Computed values

Formula; System; Method; Remark; Result
gaseous [AlF3]2; name: aluminium trifluoride dimer; ωB97M-V//ωB97X-D3(BJ); unsure, as CCSD(T) disagrees; "ionisation energy (vertical) 14.90 eV; AIE 13.57 eV"
gaseous Ni(CO)3; name: tricarbonylnickel; PBE0-D3(BJ)//ωB97X-D3(BJ); "not checked against measurements; the double hybrid and the other functionals disagree"; ionisation energy (vertical) 8.37 eV
gaseous PtOBr2; name: dibromooxoplatinum; ωB97M-V//ωB97X-D3(BJ); "not checked against measurements; a ground state's spin is unsure; spin-contaminated; lacks the spin-orbit correction"; ionisation energy (vertical) 10.17 eV
gaseous B(SiH3); name: (silyl)boron; PBE0-D3(BJ)//ωB97X-D3(BJ); "not checked against measurements; a structure keeps a stray imaginary mode"; "ionisation energy (vertical) 8.27 eV; AIE 8.08 eV; EA_vert 0.96 eV; electron affinity E(optimized neutral) − E(optimized anion) 1.16 eV"
gaseous V(SH)3; name: tris(sulfanyl)vanadium; CCSD(T)//ωB97X-D3(BJ); not checked against measurements; "ionisation energy (vertical) 8.75 eV; EA_vert 1.92 eV; electron affinity E(optimized neutral) − E(optimized anion) 2.37 eV; VDE (anion) 2.83 eV"
gaseous InMe2(vinyl); name: dimethyl(vinyl)indium; PBE0-D3(BJ)//ωB97X-D3(BJ); not checked against measurements; "ionisation energy (vertical) 8.85 eV; AIE 7.98 eV; electron affinity E(optimized neutral) − E(optimized anion) 0.35 eV; VDE (anion) 1.07 eV"
gaseous YFCl2; name: dichlorofluoroyttrium; CCSD(T)//ωB97X-D3(BJ); not checked against measurements; "ionisation energy (vertical) 11.68 eV; AIE 10.63 eV; EA_vert 1.20 eV; electron affinity E(optimized neutral) − E(optimized anion) 1.39 eV; VDE (anion) 1.59 eV"
gaseous Al(O2CH)2; name: bis(formato)aluminium; ωB97M-V//ωB97X-D3(BJ); not checked against measurements; "ionisation energy (vertical) 7.47 eV; AIE 5.94 eV; EA_vert 0.57 eV; adiabatic EA (anion rearranges during geometry optimization) 1.69 eV; vertical detachment energy of the rearranged anion 3.34 eV"
gaseous TaF4(OH); name: tetrafluoro(hydroxo)tantalum; B2GP-PLYP-D3(BJ)//ωB97X-D3(BJ); not checked against measurements; "ionisation energy (vertical) 13.76 eV; AIE 11.55 eV; EA_vert 0.13 eV; electron affinity E(optimized neutral) − E(optimized anion) 0.88 eV; VDE (anion) 2.06 eV"
gaseous Co(SiCl3)(CO); name: carbonyl(trichlorosilyl)cobalt; ωB97M-V//ωB97X-D3(BJ); "not checked against measurements; spin-contaminated"; "ionisation energy (vertical) 9.10 eV; EA_vert 1.57 eV"
gaseous SnCl(OEt); name: chloro(ethoxo)tin; r2SCAN-D4//ωB97X-D3(BJ); not checked against measurements; "ionisation energy (vertical) 9.45 eV; AIE 9.02 eV; EA_vert 0.88 eV; electron affinity E(optimized neutral) − E(optimized anion) 1.14 eV; VDE (anion) 1.29 eV"
gaseous GaMe2(NC4H8); name: dimethyl(pyrrolidino)gallium; PBE0-D3(BJ)//ωB97X-D3(BJ); -; ionisation energy (vertical) 7.64 eV
gaseous BHBr; name: bromohydridoboron; B2GP-PLYP-D3(BJ)//ωB97X-D3(BJ); not checked against measurements; "ionisation energy (vertical) 8.53 eV; EA_vert 0.20 eV; electron affinity E(optimized neutral) − E(optimized anion) 0.76 eV; VDE (anion) 1.44 eV"
gaseous MoCl4(NCMe)2; name: bis(acetonitrile)tetrachloromolybdenum; ωB97M-V//ωB97X-D3(BJ); "not checked against measurements; far from the other functionals"; ionisation energy (vertical) 8.02 eV
gaseous SiCl2Br; name: bromodichlorosilyl radical; B2GP-PLYP-D3(BJ)//ωB97X-D3(BJ); not checked against measurements; "ionisation energy (vertical) 8.94 eV; EA_vert 1.92 eV; electron affinity E(optimized neutral) − E(optimized anion) 2.92 eV; VDE (anion) 3.71 eV"
gaseous ZrCp(OH)2; name: (cyclopentadienyl)dihydroxozirconium; ωB97M-V//ωB97X-D3(BJ); not checked against measurements; "ionisation energy (vertical) 5.97 eV; AIE 5.91 eV"